Si on C's site near the interface of nitrided SiO2 on the polar faces of 4H-SiC, 5.8 Å into the 4H-SiC from interface 2, the C face, (000-1), of 4H-SiC against nitrided SiO2, at a site bonded to 4 Si by TASK (remark: one site in one model; shallow levels aren't counted) => stable charge state q at E_F = E_V (4H-SiC) 1 e, q at E_F = E_CBM (4H-SiC) 0.00 e